Relaxed structures from a DFT study of Si on C's site at the C core of the basal 90° Shockley partial in SiC (P63mc)

They can include metastable forms and reference structures, such as a clean host or a free molecule. Learned potentials proposed many of the starting structures, and made any amorphous part.

The defect in the dipole's cell (C447Si449), relaxed in r2SCAN:
896
Lattice="19.5304 -20.1947 -1.4829 17.7455 20.1947 1.5496 0 0 12.3107" pbc="T T T"
C 7.004 -2.998 -0.093
Si 5.304 -2.299 -0.108
C 19.092 -17.97 -0.037
Si 20.887 -17.345 -0.035
C 15.686 -15.424 -0.016
C 20.978 -15.449 -0.011
Si 17.459 -14.8 -0.01
Si 22.771 -14.821 -0.002
C 17.498 -12.907 0.012
C 22.813 -12.915 0.024
Si 15.735 -12.276 0.013
Si 21.039 -12.283 0.021
Si 26.387 -12.304 0.049
C 10.43 -10.42 0.023
C 15.735 -10.397 0.033
C 21.05 -10.387 0.04
Si 13.963 -9.78 0.033
Si 19.27 -9.758 0.041
C 8.648 -7.959 0.004
Si 10.422 -7.367 0.037
C 31.811 -5.314 0.027
Si 6.932 -4.871 -0.038
Si 28.178 -4.572 0.036
C 33.733 -2.81 -0.01
C 28.168 -2.6 0.001
Si 31.965 -2.149 -0.025
C 26.399 -10.387 0.053
Si 24.618 -9.741 0.05
C 13.941 -7.902 0.052
C 19.249 -7.861 0.061
C 24.615 -7.825 0.066
C 29.973 -7.819 0.052
Si 15.696 -7.259 0.061
Si 21.021 -7.227 0.067
Si 26.399 -7.172 0.067
C 10.416 -5.521 0.061
C 15.645 -5.375 0.086
C 20.968 -5.336 0.089
C 26.383 -5.252 0.081
Si 12.14 -4.823 0.084
Si 17.393 -4.727 0.092
Si 22.737 -4.69 0.096
C 12.086 -2.937 0.132
C 17.28 -2.835 0.117
C 22.621 -2.797 0.126
Si 15.486 -2.219 0.126
Si 20.795 -2.186 0.121
Si 26.225 -2.074 0.133
C 20.58 -0.303 0.14
Si 18.775 0.323 0.131
Si 10.321 -2.415 0.159
C 15.264 -0.333 0.154
Si 13.44 0.28 0.199
Si 24.049 0.37 0.197
C 25.842 -0.22 0.302
C 9.889 -0.58 0.462
C 8.306 -0.622 1.112
C 29.619 -0.194 1.302
Si 2.705 -2.22 1.449
C 2.918 -0.322 1.411
Si 4.743 0.284 1.367
Si 31.408 0.387 1.423
Si 18.235 -17.332 1.505
C 23.645 -15.462 1.539
C 18.323 -15.44 1.525
Si 14.831 -14.777 1.526
Si 20.104 -14.809 1.531
C 14.856 -12.894 1.548
Si 7.767 -7.36 1.536
C 7.78 -5.505 1.519
C 4.425 -2.895 1.45
C 30.997 -2.757 1.528
Si 7.895 -2.438 1.451
Si 34.665 -2.185 1.523
Si 29.207 -2.049 1.499
C 34.874 -0.291 1.486
Si 36.676 0.333 1.498
C 4.862 2.187 1.465
C 31.583 2.275 1.496
Si 33.355 2.882 1.509
Si 28.166 3.02 1.524
C 6.8 4.74 1.529
C 28.179 4.867 1.54
Si 29.948 5.45 1.538
Si 10.432 10.445 1.545
C 15.799 12.311 1.53
C 21.097 12.278 1.532
Si 17.583 12.931 1.526
Si 22.87 12.877 1.533
Si 12.242 12.979 1.529
C 17.641 14.823 1.504
C 22.903 14.752 1.508
Si 19.431 15.447 1.498
Si 14.097 15.487 1.501
C 19.548 17.345 1.466
Si 17.805 17.994 1.467
C 20.148 -12.91 1.555
C 25.48 -12.916 1.589
Si 13.091 -12.273 1.55
Si 18.38 -12.281 1.555
Si 23.705 -12.281 1.571
C 13.088 -10.408 1.567
C 18.387 -10.392 1.575
C 23.721 -10.378 1.585
Si 11.314 -9.811 1.566
Si 16.612 -9.764 1.576
Si 21.939 -9.748 1.584
Si 27.292 -9.739 1.596
C 11.303 -7.951 1.577
C 16.588 -7.875 1.597
C 21.926 -7.845 1.603
C 27.296 -7.812 1.602
Si 13.054 -7.3 1.592
Si 18.351 -7.241 1.603
Si 23.705 -7.205 1.608
Si 29.08 -7.166 1.59
C 13.02 -5.426 1.62
C 18.295 -5.354 1.626
C 23.664 -5.307 1.628
C 29.092 -5.232 1.577
Si 9.547 -4.936 1.602
Si 14.753 -4.753 1.63
Si 20.054 -4.712 1.632
Si 30.923 -4.657 1.563
Si 25.445 -4.642 1.632
C 21.254 2.229 1.648
C 26.431 2.389 1.638
Si 17.713 2.838 1.643
Si 6.652 2.853 1.625
Si 22.991 2.876 1.646
C 12.26 4.686 1.61
C 17.624 4.727 1.613
C 22.925 4.759 1.611
Si 8.634 5.302 1.571
Si 14.039 5.341 1.608
Si 19.386 5.365 1.608
Si 24.666 5.429 1.596
C 8.638 7.232 1.558
C 14.002 7.248 1.581
C 19.344 7.257 1.584
C 24.645 7.298 1.577
C 29.955 7.318 1.558
Si 12.215 7.879 1.574
Si 17.564 7.881 1.579
Si 22.871 7.891 1.579
Si 28.181 7.918 1.562
C 12.211 9.789 1.554
C 17.552 9.771 1.557
C 22.857 9.762 1.562
Si 15.778 10.41 1.552
Si 21.089 10.392 1.555
Si 26.398 10.374 1.565
C 9.568 -3.112 1.667
C 14.655 -2.86 1.662
C 19.936 -2.82 1.657
C 25.351 -2.744 1.669
Si 12.872 -2.263 1.681
Si 18.128 -2.201 1.657
Si 23.487 -2.155 1.67
C 17.926 -0.316 1.672
C 23.221 -0.278 1.722
Si 16.115 0.31 1.685
Si 21.422 0.338 1.683
C 10.604 2.1 1.703
C 15.953 2.203 1.655
Si 12.366 2.78 1.677
C 12.589 -0.379 1.764
Si 10.725 0.185 1.892
Si 26.623 0.544 1.883
Si 7.481 0.203 2.737
Si 28.831 0.548 2.805
C 5.612 -0.366 2.873
C 19.085 -17.969 3.044
Si 20.877 -17.343 3.048
Si 6.932 -4.867 3.045
C 7.006 -2.997 2.995
Si 5.33 -2.263 2.97
C 32.233 -0.262 2.976
Si 2.06 0.32 2.96
Si 34.03 0.349 3.02
C 7.678 2.107 3.033
C 2.206 2.214 2.993
C 34.198 2.24 3.046
C 29.007 2.394 3.041
Si 4.006 2.83 2.999
Si 30.764 2.943 3.043
C 14.974 14.842 3.044
C 20.284 14.8 3.043
Si 22.064 15.407 3.041
Si 16.776 15.465 3.039
C 16.891 17.363 3.012
C 15.685 -15.424 3.061
C 20.973 -15.447 3.068
Si 17.458 -14.8 3.067
Si 22.764 -14.818 3.077
C 17.497 -12.906 3.09
C 22.808 -12.913 3.102
Si 15.735 -12.276 3.091
Si 21.036 -12.281 3.099
Si 26.387 -12.299 3.129
C 10.429 -10.419 3.101
C 15.735 -10.396 3.11
C 21.049 -10.386 3.118
C 26.4 -10.384 3.133
Si 13.962 -9.78 3.11
Si 19.27 -9.757 3.119
Si 24.618 -9.739 3.128
C 8.649 -7.958 3.082
C 13.941 -7.901 3.129
C 19.249 -7.861 3.139
C 24.615 -7.824 3.144
C 29.973 -7.82 3.13
Si 10.422 -7.364 3.116
Si 15.696 -7.258 3.138
Si 21.021 -7.227 3.145
Si 26.399 -7.172 3.145
C 10.415 -5.517 3.142
C 31.811 -5.314 3.104
Si 28.178 -4.572 3.114
C 33.732 -2.81 3.068
C 28.168 -2.599 3.079
Si 31.965 -2.149 3.053
C 9.533 4.633 3.124
C 25.548 4.83 3.136
C 30.811 4.816 3.071
Si 11.33 5.303 3.136
Si 5.915 5.374 3.057
Si 16.72 5.356 3.148
Si 22.035 5.38 3.146
Si 27.302 5.464 3.09
C 11.315 7.227 3.111
C 16.678 7.254 3.122
C 21.999 7.265 3.122
C 27.296 7.324 3.099
Si 9.533 7.874 3.098
Si 14.891 7.877 3.117
Si 20.223 7.882 3.119
Si 25.521 7.909 3.112
C 9.538 9.796 3.085
C 14.885 9.776 3.095
C 20.208 9.765 3.098
C 25.512 9.768 3.105
Si 13.108 10.423 3.09
Si 18.439 10.402 3.092
Si 23.738 10.38 3.098
C 13.127 12.333 3.071
C 18.456 12.297 3.069
C 23.739 12.252 3.078
Si 14.92 12.947 3.066
Si 20.232 12.913 3.067
C 15.645 -5.375 3.164
C 20.968 -5.336 3.167
C 26.383 -5.252 3.159
Si 12.14 -4.822 3.162
Si 17.393 -4.727 3.169
Si 22.737 -4.69 3.174
C 12.086 -2.936 3.21
C 17.28 -2.835 3.194
C 22.621 -2.797 3.204
Si 10.322 -2.412 3.232
Si 15.485 -2.219 3.204
Si 20.795 -2.186 3.199
Si 26.225 -2.074 3.21
C 15.263 -0.334 3.232
C 20.58 -0.303 3.218
Si 18.775 0.323 3.209
C 13.283 2.173 3.22
C 18.614 2.215 3.186
C 23.87 2.259 3.191
Si 9.554 2.699 3.153
Si 15.045 2.821 3.195
Si 20.364 2.851 3.182
Si 25.572 2.969 3.175
C 14.949 4.713 3.154
C 20.281 4.737 3.152
Si 13.44 0.278 3.279
Si 24.049 0.37 3.274
C 25.842 -0.22 3.379
C 9.898 -0.573 3.526
C 8.305 -0.563 4.168
C 29.618 -0.194 4.379
Si 4.751 0.292 4.441
C 4.433 -2.88 4.521
Si 7.889 -2.397 4.515
Si 2.709 -2.216 4.525
C 2.924 -0.319 4.487
Si 31.407 0.387 4.501
C 4.924 2.186 4.512
Si 6.773 2.77 4.546
C 19.548 17.346 4.545
Si 17.805 17.994 4.546
C 17.997 19.89 4.52
Si 18.229 -17.331 4.582
C 23.649 -15.464 4.609
C 18.32 -15.439 4.603
Si 14.831 -14.777 4.604
Si 20.1 -14.807 4.609
C 14.856 -12.894 4.626
C 20.145 -12.908 4.632
Si 13.091 -12.273 4.628
Si 18.379 -12.28 4.633
Si 23.708 -12.286 4.645
C 13.088 -10.408 4.645
Si 11.314 -9.81 4.643
Si 7.768 -7.358 4.614
C 7.781 -5.503 4.597
Si 30.923 -4.657 4.64
C 30.996 -2.757 4.606
Si 34.665 -2.185 4.6
Si 29.207 -2.049 4.577
C 34.873 -0.291 4.564
Si 36.674 0.334 4.576
C 31.581 2.275 4.574
Si 33.353 2.882 4.587
Si 28.166 3.02 4.602
C 6.815 4.686 4.579
C 28.179 4.867 4.618
Si 8.625 5.293 4.644
Si 29.948 5.45 4.615
C 8.635 7.227 4.635
C 29.955 7.318 4.636
Si 12.207 7.868 4.649
Si 28.181 7.918 4.64
C 12.208 9.782 4.63
C 17.552 9.771 4.635
C 22.857 9.762 4.64
Si 10.431 10.444 4.623
Si 15.779 10.409 4.63
Si 21.089 10.393 4.633
Si 26.398 10.374 4.642
C 15.8 12.311 4.608
C 21.098 12.279 4.61
Si 17.584 12.931 4.604
Si 22.871 12.878 4.612
Si 12.242 12.978 4.607
C 17.641 14.824 4.581
C 22.906 14.752 4.588
Si 19.431 15.449 4.576
Si 14.097 15.487 4.579
C 25.484 -12.934 4.656
C 18.386 -10.391 4.653
C 23.723 -10.381 4.662
Si 16.612 -9.764 4.654
Si 21.94 -9.749 4.662
Si 27.293 -9.736 4.673
C 11.303 -7.95 4.655
C 16.587 -7.874 4.674
C 21.927 -7.846 4.68
C 27.297 -7.81 4.68
Si 13.054 -7.3 4.67
Si 18.351 -7.241 4.681
Si 23.706 -7.205 4.686
Si 29.08 -7.165 4.668
C 13.02 -5.426 4.697
C 18.295 -5.354 4.704
C 23.664 -5.307 4.706
C 29.092 -5.232 4.654
Si 9.543 -4.923 4.678
Si 14.753 -4.752 4.707
Si 20.054 -4.712 4.71
Si 25.445 -4.642 4.709
C 9.558 -3.091 4.743
C 14.653 -2.859 4.74
C 19.936 -2.82 4.735
C 25.351 -2.744 4.747
Si 18.128 -2.201 4.735
Si 23.488 -2.155 4.748
C 17.926 -0.316 4.75
C 10.517 2.086 4.736
C 15.956 2.202 4.736
C 21.255 2.229 4.725
C 26.431 2.389 4.716
Si 12.315 2.77 4.732
Si 17.714 2.838 4.722
Si 22.991 2.876 4.724
C 12.243 4.674 4.685
C 17.624 4.727 4.692
C 22.925 4.759 4.688
Si 14.028 5.333 4.684
Si 19.386 5.365 4.686
Si 24.666 5.429 4.674
C 13.996 7.242 4.658
C 19.344 7.257 4.662
C 24.645 7.298 4.655
Si 17.563 7.88 4.658
Si 22.871 7.891 4.657
Si 12.869 -2.261 4.76
C 12.581 -0.377 4.842
C 23.221 -0.278 4.8
Si 16.114 0.309 4.763
Si 21.422 0.338 4.761
Si 10.706 0.184 4.969
Si 26.624 0.544 4.961
Si 7.49 0.205 5.815
C 5.615 -0.363 5.949
Si 28.831 0.548 5.883
Si 5.33 -2.258 6.047
Si 2.064 0.321 6.034
C 7.684 2.105 6.046
C 19.086 -17.969 6.115
Si 20.879 -17.342 6.113
C 15.685 -15.424 6.14
C 20.973 -15.447 6.141
Si 17.458 -14.8 6.146
Si 22.764 -14.818 6.148
Si 6.934 -4.86 6.118
C 7.009 -2.986 6.064
C 33.732 -2.811 6.145
Si 31.964 -2.148 6.131
C 32.232 -0.262 6.053
Si 34.029 0.35 6.097
C 2.225 2.215 6.058
C 34.194 2.24 6.124
C 29.007 2.394 6.119
Si 4.04 2.83 6.054
Si 30.764 2.943 6.121
C 30.811 4.816 6.149
Si 5.924 5.343 6.113
C 13.127 12.331 6.148
C 18.457 12.299 6.147
Si 14.92 12.946 6.143
Si 20.234 12.915 6.144
C 14.973 14.842 6.121
C 20.287 14.804 6.12
Si 22.068 15.417 6.116
Si 16.775 15.465 6.116
C 16.89 17.363 6.09
C 17.497 -12.906 6.168
C 22.808 -12.913 6.176
Si 15.735 -12.276 6.169
Si 21.036 -12.281 6.175
Si 26.387 -12.297 6.197
C 10.43 -10.42 6.178
C 15.735 -10.396 6.188
C 21.049 -10.386 6.196
C 26.4 -10.383 6.206
Si 13.963 -9.78 6.188
Si 19.27 -9.757 6.196
Si 24.618 -9.739 6.205
C 8.65 -7.959 6.158
C 13.942 -7.902 6.206
C 19.249 -7.861 6.216
C 24.615 -7.824 6.221
C 29.973 -7.82 6.207
Si 10.421 -7.361 6.192
Si 15.696 -7.258 6.216
Si 21.021 -7.227 6.222
Si 26.399 -7.172 6.222
C 10.413 -5.511 6.216
C 15.645 -5.375 6.241
C 20.968 -5.336 6.244
C 26.383 -5.252 6.237
C 31.811 -5.314 6.182
Si 12.139 -4.821 6.24
Si 17.393 -4.727 6.247
Si 28.178 -4.572 6.192
C 28.168 -2.599 6.156
Si 9.547 2.692 6.225
C 9.529 4.629 6.201
C 14.943 4.71 6.229
C 20.282 4.737 6.229
C 25.548 4.83 6.213
Si 11.324 5.298 6.214
Si 16.717 5.354 6.224
Si 22.036 5.38 6.223
Si 27.302 5.464 6.168
C 11.312 7.223 6.19
C 16.675 7.253 6.199
C 21.999 7.265 6.199
C 27.296 7.324 6.177
Si 9.531 7.871 6.175
Si 14.888 7.874 6.193
Si 20.223 7.882 6.196
Si 25.521 7.909 6.189
C 9.538 9.794 6.162
C 14.884 9.774 6.171
C 20.209 9.765 6.176
C 25.512 9.768 6.182
Si 13.107 10.42 6.165
Si 18.44 10.403 6.17
Si 23.739 10.381 6.175
C 23.74 12.253 6.156
Si 22.737 -4.69 6.252
C 12.085 -2.935 6.288
C 17.279 -2.834 6.272
C 22.621 -2.797 6.282
Si 10.321 -2.411 6.312
Si 15.484 -2.219 6.281
Si 20.795 -2.186 6.276
Si 26.225 -2.074 6.288
C 15.259 -0.333 6.31
C 20.581 -0.303 6.296
Si 18.776 0.323 6.286
C 13.255 2.171 6.281
C 18.618 2.215 6.263
C 23.87 2.259 6.269
Si 15.03 2.818 6.264
Si 20.366 2.851 6.259
Si 25.572 2.969 6.253
Si 13.431 0.278 6.355
Si 24.049 0.369 6.352
C 25.842 -0.22 6.457
C 9.898 -0.577 6.606
C 8.307 -0.566 7.243
C 29.618 -0.194 7.457
Si 4.752 0.29 7.515
C 4.429 -2.882 7.596
Si 7.886 -2.401 7.591
Si 2.707 -2.216 7.601
C 2.924 -0.32 7.562
C 34.872 -0.291 7.641
Si 31.407 0.387 7.579
C 4.925 2.185 7.58
Si 6.773 2.768 7.565
C 6.814 4.685 7.646
C 19.549 17.347 7.62
Si 17.805 17.995 7.622
C 17.999 19.891 7.596
Si 18.235 -17.332 7.659
C 23.645 -15.462 7.679
C 18.323 -15.44 7.681
Si 14.831 -14.777 7.682
Si 20.104 -14.809 7.686
C 14.856 -12.894 7.704
C 20.148 -12.91 7.71
C 25.478 -12.913 7.72
Si 13.091 -12.273 7.706
Si 18.38 -12.281 7.711
Si 23.704 -12.279 7.719
C 13.088 -10.407 7.723
C 18.387 -10.392 7.731
C 23.72 -10.377 7.739
Si 11.314 -9.81 7.72
Si 16.612 -9.764 7.731
Si 21.938 -9.747 7.739
C 11.303 -7.949 7.73
Si 7.768 -7.361 7.689
Si 13.054 -7.3 7.747
Si 29.08 -7.166 7.745
C 7.781 -5.508 7.669
C 29.092 -5.232 7.732
Si 30.923 -4.657 7.718
C 30.996 -2.757 7.683
Si 34.665 -2.185 7.677
Si 29.207 -2.049 7.655
Si 36.674 0.334 7.651
C 31.581 2.275 7.652
Si 33.353 2.882 7.666
Si 28.166 3.02 7.68
C 28.179 4.867 7.695
Si 8.624 5.292 7.719
Si 29.948 5.45 7.693
C 8.634 7.226 7.713
C 13.996 7.242 7.735
C 19.344 7.257 7.738
C 24.645 7.298 7.732
C 29.955 7.318 7.713
Si 12.207 7.868 7.726
Si 17.563 7.88 7.733
Si 22.871 7.891 7.734
Si 28.181 7.918 7.717
C 12.208 9.782 7.707
C 17.552 9.771 7.712
C 22.857 9.762 7.717
Si 10.431 10.443 7.7
Si 15.779 10.409 7.706
Si 21.09 10.394 7.71
Si 26.399 10.374 7.719
C 15.8 12.311 7.684
C 21.099 12.28 7.688
Si 17.584 12.931 7.681
Si 22.871 12.881 7.688
Si 12.242 12.978 7.683
C 17.642 14.824 7.658
C 22.907 14.758 7.663
Si 19.432 15.45 7.653
Si 14.097 15.487 7.657
Si 27.292 -9.739 7.75
C 16.588 -7.874 7.752
C 21.926 -7.845 7.758
C 27.296 -7.812 7.758
Si 18.351 -7.241 7.759
Si 23.705 -7.205 7.763
C 13.021 -5.427 7.774
C 18.295 -5.354 7.782
C 23.664 -5.307 7.784
Si 9.542 -4.923 7.757
Si 14.753 -4.753 7.785
Si 20.054 -4.712 7.788
Si 25.445 -4.642 7.787
C 9.557 -3.091 7.824
C 14.654 -2.86 7.817
C 19.936 -2.82 7.812
C 25.351 -2.744 7.824
Si 12.871 -2.262 7.837
Si 18.128 -2.201 7.812
Si 23.487 -2.156 7.825
C 17.926 -0.316 7.826
Si 16.114 0.309 7.838
Si 21.422 0.338 7.839
C 10.517 2.083 7.811
C 15.956 2.202 7.803
C 21.255 2.229 7.803
C 26.431 2.389 7.794
Si 12.315 2.769 7.806
Si 17.714 2.838 7.795
Si 22.991 2.876 7.802
C 12.243 4.673 7.763
C 17.623 4.727 7.767
C 22.925 4.759 7.766
Si 14.028 5.333 7.761
Si 19.386 5.365 7.763
Si 24.666 5.429 7.751
C 12.58 -0.379 7.922
C 23.221 -0.278 7.877
Si 10.706 0.179 8.05
Si 26.624 0.544 8.039
Si 7.487 0.195 8.887
C 5.614 -0.37 9.026
Si 28.831 0.548 8.961
C 6.992 -3.017 9.126
Si 5.325 -2.269 9.123
C 32.233 -0.262 9.131
Si 2.059 0.32 9.107
C 7.681 2.102 9.061
C 2.209 2.214 9.124
Si 4.011 2.831 9.111
C 19.092 -17.97 9.196
Si 20.887 -17.345 9.195
C 15.686 -15.424 9.217
C 20.978 -15.449 9.221
Si 17.459 -14.8 9.223
Si 22.771 -14.821 9.226
C 17.498 -12.907 9.246
Si 15.735 -12.276 9.247
C 8.649 -7.959 9.235
Si 6.925 -4.879 9.189
C 33.732 -2.811 9.223
C 28.168 -2.6 9.234
Si 31.965 -2.149 9.208
Si 34.03 0.349 9.175
C 34.198 2.239 9.202
C 29.007 2.394 9.197
Si 30.764 2.943 9.199
C 30.811 4.816 9.227
Si 5.913 5.378 9.168
Si 27.302 5.464 9.245
C 9.538 9.795 9.239
C 14.885 9.776 9.248
Si 13.108 10.423 9.241
Si 18.439 10.403 9.247
C 13.127 12.333 9.224
C 18.456 12.298 9.224
C 23.74 12.251 9.231
Si 14.92 12.947 9.22
Si 20.233 12.914 9.222
C 14.974 14.842 9.199
C 20.285 14.803 9.196
Si 22.066 15.415 9.192
Si 16.775 15.465 9.193
C 16.89 17.363 9.166
C 22.813 -12.914 9.254
Si 21.039 -12.282 9.254
Si 26.386 -12.304 9.277
C 10.43 -10.42 9.256
C 15.735 -10.396 9.266
C 21.05 -10.387 9.273
C 26.399 -10.387 9.285
Si 13.963 -9.78 9.266
Si 19.27 -9.758 9.274
Si 24.618 -9.74 9.283
C 13.941 -7.902 9.284
C 19.249 -7.861 9.294
C 24.615 -7.825 9.299
C 29.973 -7.819 9.285
Si 10.421 -7.364 9.268
Si 15.696 -7.259 9.294
Si 21.021 -7.227 9.3
Si 26.399 -7.172 9.3
C 10.415 -5.516 9.292
C 15.645 -5.375 9.319
C 20.968 -5.336 9.322
C 26.383 -5.252 9.314
C 31.811 -5.314 9.259
Si 12.142 -4.824 9.317
Si 17.393 -4.727 9.325
Si 22.737 -4.69 9.329
Si 28.178 -4.572 9.269
C 17.28 -2.835 9.349
C 13.283 2.173 9.343
C 18.614 2.215 9.339
C 23.87 2.259 9.347
Si 9.552 2.698 9.301
Si 15.044 2.82 9.334
Si 20.364 2.851 9.336
Si 25.572 2.969 9.331
C 9.531 4.63 9.278
C 14.949 4.713 9.304
C 20.281 4.737 9.307
C 25.547 4.83 9.291
Si 11.33 5.301 9.293
Si 16.72 5.356 9.3
Si 22.035 5.38 9.301
C 11.314 7.226 9.269
C 16.678 7.254 9.275
C 21.999 7.265 9.276
C 27.296 7.324 9.254
Si 9.533 7.872 9.252
Si 14.891 7.877 9.269
Si 20.223 7.882 9.273
Si 25.521 7.908 9.267
C 20.208 9.765 9.252
C 25.512 9.768 9.26
Si 23.738 10.379 9.252
C 12.091 -2.941 9.366
C 22.621 -2.797 9.359
Si 10.331 -2.417 9.391
Si 15.485 -2.219 9.359
Si 20.795 -2.186 9.354
Si 26.225 -2.074 9.366
C 15.263 -0.334 9.387
C 20.58 -0.303 9.373
Si 13.438 0.279 9.431
Si 18.775 0.323 9.364
Si 24.049 0.369 9.43
C 25.842 -0.22 9.535
C 9.901 -0.589 9.693
C 8.315 -0.653 10.263
C 29.619 -0.194 10.535
Si 6.66 2.853 10.488
Si 7.889 -2.461 10.636
C 2.916 -0.323 10.636
Si 4.74 0.283 10.587
C 4.871 2.184 10.632
Si 18.237 -17.332 10.737
C 7.779 -5.508 10.748
C 4.422 -2.899 10.668
Si 2.704 -2.221 10.677
Si 29.207 -2.05 10.733
C 34.874 -0.291 10.719
Si 36.676 0.333 10.73
Si 31.408 0.387 10.656
C 31.583 2.275 10.73
Si 33.355 2.882 10.743
C 6.796 4.745 10.691
C 22.901 14.745 10.738
C 17.641 14.823 10.736
Si 19.43 15.448 10.73
Si 14.097 15.487 10.734
C 19.546 17.346 10.696
Si 17.804 17.994 10.699
C 17.996 19.89 10.671
C 23.652 -15.466 10.764
C 18.324 -15.44 10.759
Si 14.831 -14.777 10.76
Si 20.106 -14.81 10.764
C 14.856 -12.894 10.782
C 20.149 -12.911 10.788
C 25.485 -12.932 10.811
Si 13.092 -12.273 10.783
Si 18.381 -12.281 10.788
Si 23.71 -12.287 10.8
C 13.088 -10.408 10.8
C 18.387 -10.392 10.808
C 23.723 -10.382 10.817
Si 11.314 -9.811 10.798
Si 16.612 -9.764 10.809
Si 21.94 -9.75 10.817
Si 27.292 -9.74 10.828
C 11.303 -7.951 10.808
C 16.588 -7.875 10.83
C 21.927 -7.847 10.836
C 27.296 -7.813 10.835
Si 7.767 -7.362 10.768
Si 13.054 -7.301 10.825
Si 18.351 -7.241 10.836
Si 23.706 -7.205 10.841
Si 29.079 -7.166 10.823
C 29.092 -5.232 10.81
Si 9.547 -4.936 10.834
Si 30.923 -4.657 10.796
C 30.997 -2.757 10.761
Si 34.665 -2.185 10.756
Si 28.166 3.02 10.758
C 12.26 4.685 10.839
C 17.624 4.727 10.845
C 22.925 4.759 10.844
C 28.179 4.867 10.773
Si 8.631 5.299 10.793
Si 14.039 5.341 10.836
Si 19.386 5.365 10.841
Si 24.666 5.429 10.829
Si 29.948 5.45 10.771
C 8.638 7.23 10.79
C 14.002 7.248 10.812
C 19.344 7.257 10.816
C 24.645 7.298 10.81
C 29.955 7.318 10.791
Si 12.215 7.879 10.801
Si 17.564 7.881 10.811
Si 22.871 7.891 10.812
Si 28.181 7.918 10.795
C 12.211 9.789 10.782
C 17.552 9.771 10.789
C 22.857 9.762 10.794
Si 10.431 10.445 10.777
Si 15.778 10.41 10.783
Si 21.088 10.391 10.788
Si 26.398 10.374 10.797
C 15.799 12.311 10.762
C 21.096 12.276 10.765
Si 17.583 12.931 10.759
Si 22.868 12.874 10.764
Si 12.242 12.978 10.761
C 13.021 -5.428 10.853
C 18.295 -5.354 10.859
C 23.664 -5.307 10.862
Si 14.754 -4.753 10.863
Si 20.054 -4.712 10.865
Si 25.445 -4.643 10.865
C 9.566 -3.109 10.898
C 14.656 -2.86 10.896
C 19.936 -2.82 10.89
C 25.351 -2.744 10.902
Si 12.873 -2.263 10.915
Si 18.128 -2.201 10.89
Si 23.487 -2.156 10.903
C 17.926 -0.316 10.904
Si 16.115 0.309 10.916
Si 21.422 0.338 10.916
C 10.602 2.095 10.86
C 15.953 2.203 10.884
C 21.254 2.229 10.88
C 26.431 2.389 10.872
Si 12.363 2.777 10.865
Si 17.713 2.838 10.874
Si 22.991 2.876 10.879
C 12.586 -0.379 10.998
C 23.221 -0.278 10.955
Si 10.717 0.19 11.127
Si 26.624 0.544 11.116
Si 7.441 -0.059 11.922
Si 28.831 0.548 12.039
C 5.564 -0.425 12.101
C 32.233 -0.262 12.209
Si 2.064 0.319 12.189
Si 7.737 2.086 12.207
C 2.225 2.212 12.213
Si 4.036 2.831 12.211
C 16.891 17.363 12.244
Si 34.031 0.349 12.253
C 34.199 2.239 12.279
C 29.007 2.394 12.275
Si 30.765 2.943 12.276
C 30.811 4.816 12.304
Si 5.922 5.347 12.266
Si 27.302 5.464 12.323
C 11.33 7.251 12.345
C 27.296 7.324 12.332
Si 9.537 7.876 12.33
Si 14.893 7.879 12.348
Si 25.521 7.908 12.345
C 9.539 9.797 12.317
C 14.885 9.777 12.327
C 20.208 9.764 12.331
C 25.512 9.768 12.338
Si 13.108 10.423 12.321
Si 18.439 10.402 12.325
Si 23.738 10.379 12.33
C 13.127 12.333 12.303
C 18.455 12.297 12.302
C 23.738 12.251 12.31
Si 14.92 12.947 12.298
Si 20.231 12.912 12.299
C 14.974 14.842 12.277
C 20.282 14.799 12.274
Si 22.063 15.405 12.266
Si 16.776 15.465 12.271
C 13.273 2.175 12.438
C 18.614 2.215 12.418
C 23.869 2.259 12.424
Si 9.814 2.785 12.412
Si 15.041 2.822 12.42
Si 20.364 2.851 12.414
Si 25.571 2.969 12.408
C 9.583 4.691 12.36
C 14.95 4.715 12.384
C 20.281 4.737 12.385
C 25.547 4.83 12.369
Si 11.359 5.342 12.369
Si 16.721 5.356 12.379
Si 22.035 5.38 12.379
C 16.678 7.255 12.354
C 21.999 7.265 12.354
Si 20.223 7.881 12.352
C 17.999 19.89 13.751
